Calculated properties

When Mo3WO12 [Cm] (+3% biaxial strain in the (001) plane) is calculated with DFT (LDA) (remark: doubtful), the mean electron mass is 1.35 m_e.
We ran MGGAC on Fe4STe3 [P4mm, no. 99] (+4.5% biaxial strain in (001), no Poisson relaxation) and found that its net moment is 1.44 μB/atom.
We ran r2SCAN+rVV10 on hexagonal Ge2Bi2Te5 (biaxially strained by -0.8% in the (0001) plane) and found that its hole mass (harmonic mean over directions) is 0.132 m_e, its energy relative to the unstrained cell is 1.077 meV/atom and its mean in-plane stress, positive in tension is -0.654 GPa.
We ran hybrid DFT (HSE06) on Zr4VGe3 [I4/mcm, no. 140] and found that its calculated band gap is 0.00 eV.
When NbMo2SiC4 [P3m1, no. 156] (ordered P3m1 structure with 40% unlike-atom pairs) is calculated with DFT (r2SCAN), the density of states within about 0.4 eV of the Fermi level is 0.541 states/eV per atom and the energy relative to the P3m1 order with 20% unlike pairs is 22.14 meV/atom.
When ScTaCoSi2 [C2/m] (at 4 GPa) is calculated with DFT (PBEsol), the volume is 14.2 Å³/atom.
We ran WC on Sc4PdPt2Ga [R-3m, no. 166] and found that its density of states within about 0.2 eV of the Fermi level is 0.606 states/eV per atom.
We ran DFT (r2SCAN) on CeRhIn [P-62m, no. 189] (biaxially strained by +1.5% in the (0001) plane) and found that its strain normal to the (0001) plane is -1.936 %.
When In2GaSbN4 [Amm2, no. 38] (fixed In2GaAlN4 cell) is calculated with LAK, the density of states within about 0.2 eV of the Fermi level is 0.231 states/eV per atom.
When CuGeSbSe [R3m] (on the lattice of CuGeAsSe) is calculated with DFT (PBEsol), the density of states within about 0.2 eV of the Fermi level is 0.110 states/eV per atom.
We ran hybrid DFT (HSE06) on stannite-type Cu2HgSiTe4 (pressurized to 3 GPa) and found that its calculated smallest direct gap is 1.003 eV.
We ran hybrid DFT (HSE06) on Bi2YS4Cl [C2/m, no. 12] (fixed Bi2InS4Cl cell) and found that its calculated smallest direct gap is 2.952 eV.
We ran r2SCAN+rVV10 on MnPdSeS3 [Cm, no. 8] (uniaxial [010] strain of -0.8%) and found that its volume is 19.1 Å³/atom.
We ran DFT (PBEsol) on Pt2NiCu9 [Cmmm, no. 65] and found that its energy of formation is -0.07 eV/atom.
When Mg2Hg3S5 [I-4m2, no. 119] is calculated with DFT (PBEsol), the volume is 24.2 Å³/atom.
We ran MGGAC on Ag4Au5Zn [P2/m, no. 10] (uniaxial [100] strain of -0.5%) and found that its calculated band gap is 0.00 eV.